Formula; Symmetry; Method; K_0 [GPa]
In6PSb2As3; C2; PBEsol; 52